According to MACE-MPA-0 (machine-learned potential), Ru₂Ni₅Ge₂Si₂ (space group P3m1) has a lowest zone-center optical phonon frequency (negative if imaginary) of 44.93 cm-1.
According to bond-order (force field), ZnTe (space group F-43m) (+2.4% biaxial strain in the (001) plane) has a lowest zone-center optical phonon frequency (negative if imaginary) of 232.8 cm-1.
At the optB86b-vdW level, hexagonal diamond silicon ((0001) biaxial strain, ε = +1.5%) shows a lowest zone-center optical phonon frequency (negative if imaginary) of 98.50 cm-1.
At the DFT-PBE level, anatase hafnium oxide (space group I4₁/amd) shows a lowest zone-center optical phonon frequency (negative if imaginary) of 114.0 cm-1.
According to SevenNet-0 (machine-learned potential), Cd₂HfSnO₆ (space group R3) has a lowest zone-center optical phonon frequency (negative if imaginary) of 77.73 cm-1.
At the PET-OMat-S (machine-learned potential) level, In₈N₅P₃ (space group P3m1) shows a lowest zone-center optical phonon frequency (negative if imaginary) of 28.13 cm-1.
According to MACE-MPA-0 (machine-learned potential), Pt3Zn3AlPb (space group Amm2) (remark: doubtful: it relaxed to a cell whose proportions differ from the given one's by over 8%) has a lowest zone-center optical phonon frequency (negative if imaginary) of 30.79 cm-1.
According to DFT-PBEsol, HZO (HfZrO₄) (space group P-4m2) has a lowest zone-center optical phonon frequency (negative if imaginary) of 98.33 cm-1 and an average high-frequency dielectric constant of 5.365.
At the DFT (LDA) level, AlB2-type yttrium diboride shows a lowest zone-center optical phonon frequency (negative if imaginary) of 360.9 cm-1.
According to DFT (LDA), Bi₃SbS₆ (space group R3m) has a lowest zone-center optical phonon frequency (negative if imaginary) of 23.87 cm-1.
According to DFT-PBEsol, MgZnO₂ (space group P3m1) ((11-20) biaxial strain, ε = +3%) has a lowest zone-center optical phonon frequency (negative if imaginary) of 121.1 cm-1 and an average high-frequency dielectric constant of 3.870.
According to CHGNet 0.3.0 (machine-learned potential), AlBiFe₂O₆ (space group R3) has a lowest zone-center optical phonon frequency (negative if imaginary) of 97.49 cm-1.
At the DFT (LDA) level, Zn₄HgS₅ (space group I-4m2) shows a lowest zone-center optical phonon frequency (negative if imaginary) of 27.05 cm-1.
At the GFN1-xTB (tight binding) level, SiGe (space group P3m1) (-2% [0001] uniaxial strain) shows a lowest zone-center optical phonon frequency (negative if imaginary) of 53.45 cm-1.
According to PET-OMat-S (machine-learned potential), Ru₅Ni₃Ag₂ (space group Cmmm) has a lowest zone-center optical phonon frequency (negative if imaginary) of 63.10 cm-1.
At the PBE+D3 level, SnSSe (space group P2/m) (uniaxial ε_[001] = +3%, ε⊥ = 0) shows a lowest zone-center optical phonon frequency (negative if imaginary) of 63.81 cm-1.